DFT results

PET-OMat-S (machine-learned potential) run on In5Al2As7 (R3m) finished: formation energy = -0.3 eV/atom
DFT-PBEsol run on InB5Sb6 (P3m1) finished: formation energy = 0.4 eV/atom
TPSS run on TaWMo2P4 (Amm2, orthorhombic) (remark: doubtful: it includes the strain energy of another functional's geometry) finished: formation energy = -0.7 eV/atom
DFT-PBEsol run on LaNi2Al3 (P6/mmm, hexagonal) finished: formation energy = -0.6 eV/atom